the (110) cubic lithium tetracyanoborate surface (P-43m) was studied in r2SCAN, where its γ_surf equals 0.24 J m-2.
the (120) orthorhombic barium chlorate surface (Fdd2) was studied in r2SCAN (remark: perhaps lowered by a distortion), where its γ_surf equals 0.29 J m-2.
the (0001) hexagonal Co6MoTa surface (P-6m2) was studied in r2SCAN, where its γ_surf equals 2.62 J m-2.
Within r2SCAN, the (401) monoclinic Cu6Ga5 surface (Cm) is found to have a γ_surf of 0.79 J m-2.
Within r2SCAN, the (10-10) hexagonal Ba3O12Ta4 surface (P-6m2) (remark: may be polar) is found to have a γ_surf of 1.15 J m-2.
the (131) monoclinic C6NbZr5 surface (C2/m) was studied in r2SCAN, where its γ_surf equals 1.62 J m-2.
the (231) tetragonal IrZr4 surface (I4/m) was studied in r2SCAN, where its γ_surf equals 1.76 J m-2.
The (01-13) surface of alpha-Ta2C (P-3m1) was studied in r2SCAN, where its γ_surf equals 3.27 J m-2.
the (100) orthorhombic Mg4SeTe3 surface (Pmn2_1) was studied in r2SCAN, where its γ_surf equals 0.38 J m-2.
the (201) tetragonal Mg6MnO8Zn surface (P4/mmm) was studied in r2SCAN+U, where its γ_surf equals 1.29 J m-2.
the (100) cubic Fe3Sn7 surface (Im-3m) was studied in r2SCAN, where its γ_surf equals 0.59 J m-2.
the (105) MoSi2-type Al2Os surface was studied in r2SCAN, where its γ_surf equals 2.31 J m-2.
the (10-17) rhombohedral KScTe2 surface (R-3m) was studied in r2SCAN, where its γ_surf equals 0.33 J m-2.
Within r2SCAN, the (010) orthorhombic europium manganite surface is found to have a γ_surf of 1.34 J m-2.
the (001) orthorhombic SbSnTi surface (Fddd) was studied in r2SCAN, where its γ_surf equals 0.99 J m-2.
the (210) orthorhombic Ba2InS5Sb surface (Pnma) was studied in r2SCAN+rVV10, where its γ_surf equals 0.41 J m-2.